Calculated properties

r²SCAN-D4//PBE0-D3(BJ) gives the gas-phase reaction ZnH(CF3) → Zn(CF3) + H a bond dissociation enthalpy at 298 K of 320.2 kJ/mol. r²SCAN gives magnesium at a Σ = 17 (410)[001] symmetrical tilt boundary in an fcc copper bicrystal (most stable site, one solute atom per 0.79 nm²) a shortest Mg-Cu distance from the solute of 2.68 Å, a Bader charge of the Mg solute of 1.60 e and a Voronoi volume of the Mg solute of 15.4 Å³. r²SCAN+rVV10 predicts that one NH3 molecule in hydrogenated amorphous silicon carbonitride (SiCN:H) with 39% H (modelled as Si36N22C28H54) (at one cell's lowest site, centred 2 Å from the nearest atom of the undisturbed glass, closest contact N to H 1.91 Å) (remark: not checked against measurements; the glass is a bond-switching model) has a solution energy (from the free gas, negative if bound) of -0.58 eV and a zero-point correction to the solution energy of 0.09 eV. HISS gives two H atoms trapped in an O vacancy in low-density amorphous InGaZnO4 (ρ = 5.24 g/cm³) (remark: a learned potential made the glass; not checked against measurements) a standard deviation over sites of the reaction energy per H of filling the vacancy from H2 gas (charge 0 when empty and 0 when filled, Fermi level at the conduction band minimum) of 0.26 eV and a standard deviation over sites of the reaction energy per H of filling the vacancy from H2 gas (charge +2 when empty and 0 when filled, Fermi level at the conduction band minimum) of 0.30 eV. RPBE//r²SCAN+rVV10 gives the reaction N-GaEt2* + NH3 → N-GaEt(NH2)* + C2H6 (co-reactant's ligand exchange; following N-H* + GaEt3 → N-GaEt2* + C2H6; the grafted Ga is bonded to one N and one NH2 of the surface) on β-Si3N4(0001) surface with 6.0 NH2/nm² and 6.0 NH/nm² (1.50 nm² cell) (remark: r2SCAN+rVV10 missed its lab check on barriers) an activation barrier (from the adsorbed state) of 1.33 eV, a transition-state energy (relative to the separated reactants) of 1.23 eV and a reverse barrier (from an intermediate) of 2.45 eV. LAK on r²SCAN geometries predicts that InP (F-43m) with Mg on 3.12% of the In sites (6.1×10²⁰ cm⁻³) (periodic array of neutral dopants, at the undoped r2SCAN+rVV10 lattice, no spin-orbit coupling) (remark: not checked against measurements) has a Fermi level below the valence band edge (undoped host with as many holes in jellium) of 0.165 eV. transition-state theory on r²SCAN+rVV10 gives tricarbonyl(trimethylenemethane)ruthenium adsorbed on a full inhibitor layer of trimethylamine (bound by NMe3 → C3H8N* + ½ H2; 3.2 per nm²) on pristine Ru(0001) (1.57 nm² cell) (remark: not checked against measurements; it binds more strongly between the inhibitors; rates may be too high at low temperature; with estimated vibrations) a Arrhenius activation energy of molecular desorption (250 °C) of 0.58 eV, a log10 of the prefactor of molecular desorption in s⁻¹ (250 °C) of 17.6, a log10 of the rate constant of molecular desorption in s⁻¹ (150 °C) of 10.6, a log10 of the rate constant of molecular desorption in s⁻¹ (250 °C) of 12.0 and a log10 of the rate constant of molecular desorption in s⁻¹ (350 °C) of 12.9. LDA gives the anatase polymorph of TiO2 ((001) film clamped to the lattice of LaNiO3, space group I41/amd, the ideal anatase cell's axes a ≤ b) (remark: not checked against measurements) a lattice constant a of 3.759 Å, a lattice constant b of 3.759 Å, a lattice constant c of 9.397 Å and a volume per formula unit of 33.19 Å³.